Within PET-OMAD-S (machine-learned potential), monoclinic ordered Ta0.25Nb0.75P (space group C2) (-2% [100] uniaxial strain) is found to have a ΔE vs. the undeformed cell of 6.772 meV/atom and an axial stress under uniaxial loading (tensile positive) of -6.997 GPa.
Within LDA, hexagonal ordered Si0.5Ge0.5 (space group P6_3mc) (under biaxial strain of -4.5% in the (0001) plane) is found to have a ΔE vs. the undeformed cell of 61.26 meV/atom and a mean in-plane stress (negative in compression) of -11.12 GPa.
nitratine (sodium nitrate) (space group R-3c) (under biaxial strain of -1% in the (0001) plane) was studied in PBE+D3, where its ΔE vs. the undeformed cell equals 0.493 meV/atom and its mean in-plane stress (negative in compression) equals -0.635 GPa.
A nanosheet of ZrSnS2Se2 (uniaxial strain of +2% parallel to the shortest primitive vector, no Poisson relaxation) was studied in optB88-vdW (remark: doubtful: this method may have relaxed the cell to another structure than the given one), where its ΔE vs. the undeformed cell equals 2.158 meV/atom.
HfZrSi2O8 (space group I-4m2) (+1.5% biaxial strain in the (001) plane) was studied in SevenNet-l3i5 (machine-learned potential), where its ΔE vs. the undeformed cell equals 5.215 meV/atom and its mean in-plane stress (negative in compression) equals 4.830 GPa.
PbSbAsO6 (space group P312) (-2.4% biaxial strain in the (0001) plane) was studied in PBEsol, where its ΔE vs. the undeformed cell equals 15.12 meV/atom and its mean in-plane stress (negative in compression) equals -7.312 GPa.
Within PET-MAD-S 1.6 (machine-learned potential), w-boron nitride (space group P6_3mc) (under biaxial strain of +1.5% in the (0001) plane) is found to have a ΔE vs. the undeformed cell of 8.237 meV/atom and a mean in-plane stress (negative in compression) of 14.46 GPa.
tetragonal SnPbSi2Ge4 (space group I-4) (under biaxial strain of +1% in the (001) plane) was studied in PBE, where its ΔE vs. the undeformed cell equals 1.429 meV/atom and its mean in-plane stress (negative in compression) equals 0.932 GPa.
Within PBE, trigonal ordered Cd0.5Zn0.5O (space group P3m1) (under biaxial strain of +3% in the (0001) plane) is found to have a ΔE vs. the undeformed cell of 10.36 meV/atom and a mean in-plane stress (negative in compression) of 3.793 GPa.
orthorhombic TiSi2O6 (space group C222) (-2.4% strain along the [010] axis, no transverse cell relaxation) was studied in r2SCAN, where its ΔE vs. the undeformed cell equals 4.592 meV/atom and its axial stress under uniaxial loading (tensile positive) equals -3.489 GPa.
SiSn (space group R3m) (-1% biaxial strain in the (0001) plane) was studied in PET-OMat-S (machine-learned potential), where its ΔE vs. the undeformed cell equals 2.166 meV/atom and its mean in-plane stress (negative in compression) equals -1.280 GPa.
HfZrSe4 (space group C2/m) (+1.5% biaxial strain in the (100) plane, other dimensions held) was studied in rev-vdW-DF2, where its ΔE vs. the undeformed cell equals 4.851 meV/atom and its mean in-plane stress (negative in compression) equals 1.972 GPa.
Within MACE-MPA-0 (machine-learned potential), PdCrO2 (space group C2/m) (-3% uniaxial strain along [010]) is found to have a ΔE vs. the undeformed cell of 5.962 meV/atom and an axial stress under uniaxial loading (tensile positive) of -5.339 GPa.
tetragonal ordered ZnS0.5Se0.5 (space group P-4m2) (under biaxial strain of +2.25% in the (001) plane) was studied in PET-OMat-S (machine-learned potential), where its ΔE vs. the undeformed cell equals 5.531 meV/atom and its mean in-plane stress (negative in compression) equals 1.748 GPa.
hexagonal AlBNP (space group P-6m2) (+2% strain along the [11-20] axis, no transverse cell relaxation) was studied in CHGNet 0.3.0+D3(BJ) (machine-learned potential), where its ΔE vs. the undeformed cell equals 2.443 meV/atom and its axial stress under uniaxial loading (tensile positive) equals 5.263 GPa.
Within PBE+D3(BJ), NaMgAs (space group P4/nmm) (+2.4% biaxial strain in the (001) plane) is found to have a ΔE vs. the undeformed cell of 6.503 meV/atom and a mean in-plane stress (negative in compression) of 1.729 GPa.
Sc4AlN5 (space group R-3m) (+3% biaxial strain in the (0001) plane, other dimensions held) was studied in PBE, where its ΔE vs. the undeformed cell equals 29.55 meV/atom and its mean in-plane stress (negative in compression) equals 13.84 GPa.
Within PET-MAD-S 1.6 (machine-learned potential), orthorhombic molybdenum tetraboride (space group Immm) (under biaxial strain of -1% in the (001) plane) is found to have a ΔE vs. the undeformed cell of 3.397 meV/atom and a mean in-plane stress (negative in compression) of -6.606 GPa.
Within PBE, rhombohedral Na2TaNbO6 (space group R3) (under biaxial strain of +2% in the (0001) plane) is found to have a ΔE vs. the undeformed cell of 6.542 meV/atom and a mean in-plane stress (negative in compression) of 4.275 GPa.
Within SevenNet-l3i5 (machine-learned potential), tetragonal NaZnAs (space group P4/nmm) (under biaxial strain of +1.5% in the (001) plane) is found to have a ΔE vs. the undeformed cell of 1.766 meV/atom and a mean in-plane stress (negative in compression) of 0.895 GPa.
Within PBE+D3(BJ), trigonal TiSn2S3Se3 (space group P3m1) (under biaxial strain of +0.8% in the (0001) plane) is found to have a ΔE vs. the undeformed cell of 1.057 meV/atom and a mean in-plane stress (negative in compression) of 1.098 GPa.
Ga3AlO6 (space group Cm) (+3% biaxial strain in the (001) plane, other dimensions held) was studied in LDA, where its ΔE vs. the undeformed cell equals 22.34 meV/atom and its mean in-plane stress (negative in compression) equals 11.31 GPa.
Within MACE-MPA-0+D3(BJ) (machine-learned potential), cubic CsO4Cl (space group F-43m) (+1% [110] uniaxial strain) is found to have a ΔE vs. the undeformed cell of 0.079 meV/atom and an axial stress under uniaxial loading (tensile positive) of 0.124 GPa.
A sheet of SbVSe4 (+0.8% uniaxial strain in its plane, at right angles to a shortest lattice vector) was studied in MACE-MPA-0 (machine-learned potential), where its ΔE vs. the undeformed cell equals 0.353 meV/atom and its in-plane uniaxial stress (+ tensile, − compressive) equals 0.348 N/m.